DFT results

Cd2MgS3 (P63mc), (10-10) biaxial strain, ε_∥ = +2%, ε_⊥ = 0 | PBE | mean distance to the nearest neighbour: 2.547 Å | shortest distance from S to its first shell of neighbours: 2.506 Å | longest distance from S to its first shell of neighbours: 2.610 Å
Ti8C5 (R-3m), +1.5% uniaxial strain along [0001], other dimensions held | PBE | mean distance to the nearest neighbour: 2.121 Å | shortest distance from Ti to its first shell of neighbours: 2.111 Å | longest distance from Ti to its first shell of neighbours: 2.175 Å
SbBr4 (Cmmm), in the SbI4 lattice | PBE+D3(BJ) | mean distance to the nearest neighbour: 2.706 Å | mean distance from the Br site to its 2 nearest neighbours: 3.041 Å
MoWO6 (P4mm), +2.25% biaxial strain in the (001) plane, other dimensions held | r²SCAN | mean distance to the nearest neighbour: 1.832 Å | shortest distance from O to its first shell of neighbours: 1.709 Å | longest distance from O to its first shell of neighbours: 1.934 Å
Fe2In2CSe (P4mm), (001) biaxial strain, ε_∥ = +1.6%, ε_⊥ = 0 | PBEsol | mean distance to the nearest neighbour: 2.342 Å | shortest distance from In to its first shell of neighbours: 2.815 Å | longest distance from In to its first shell of neighbours: 3.726 Å
Ti3SiGe4 (P3m1), in the Sn3SiGe4 lattice | r²SCAN | mean distance to the nearest neighbour: 2.558 Å | mean distance from the Ti site to its 4 nearest neighbours: 2.605 Å
Al2SeS, sheet, -1% biaxial strain in its plane | PBE | mean distance to the nearest neighbour: 2.389 Å | height between the outermost atoms: 4.859 Å | shortest distance from Al to its first shell of neighbours: 2.344 Å | longest distance from Al to its first shell of neighbours: 2.593 Å
Ga2In4P5As (Pm), (100) biaxial strain, ε_∥ = +2%, ε_⊥ = 0 | PBE | mean distance to the nearest neighbour: 2.516 Å | shortest distance from In to its first shell of neighbours: 2.582 Å | longest distance from In to its first shell of neighbours: 2.713 Å
W2HfS3Se3, 2D slab, +1% in-plane biaxial strain | PBEsol | mean distance to the nearest neighbour: 2.463 Å | height between the outermost atoms: 3.478 Å | shortest distance from W to its first shell of neighbours: 2.362 Å | longest distance from W to its first shell of neighbours: 2.587 Å
VScCa2O6 (I4/m), (001) biaxial strain, ε_∥ = +2%, ε_⊥ = 0 | PBE | mean distance to the nearest neighbour: 2.033 Å | shortest distance from O to its first shell of neighbours: 1.877 Å | longest distance from O to its first shell of neighbours: 2.122 Å
TiZrSi4 (F222), [100], [010] shear strain component = +3% | PBEsol | mean distance to the nearest neighbour: 2.583 Å | shortest distance from Si to its first shell of neighbours: 2.567 Å | longest distance from Si to its first shell of neighbours: 3.311 Å
Zn3HgS3Se (P3m1), +3% strain along [1-100], no Poisson relaxation | PBEsol | mean distance to the nearest neighbour: 2.382 Å | shortest distance from S to its first shell of neighbours: 2.327 Å | longest distance from S to its first shell of neighbours: 2.536 Å
NbTaSi4 (P2), [001], [100] shear strain component = +1.12% | r²SCAN | mean distance to the nearest neighbour: 2.567 Å | shortest distance from Si to its first shell of neighbours: 2.543 Å | longest distance from Si to its first shell of neighbours: 3.361 Å
ZnS2O5 (Pbcn), in the ZnSe2O5 lattice | PBEsol | mean distance to the nearest neighbour: 1.621 Å | mean distance from the S site to its 3 nearest neighbours: 1.594 Å
WHf4C5 (R-3m), +2.4% strain along [0001], no Poisson relaxation | PBEsol | mean distance to the nearest neighbour: 2.275 Å | shortest distance from C to its first shell of neighbours: 2.224 Å | longest distance from C to its first shell of neighbours: 2.322 Å
InSc3N4 (R-3m), (0001) biaxial strain, ε_∥ = +1.6%, ε_⊥ = 0 | PBE | mean distance to the nearest neighbour: 2.294 Å | shortest distance from N to its first shell of neighbours: 2.273 Å | longest distance from N to its first shell of neighbours: 2.355 Å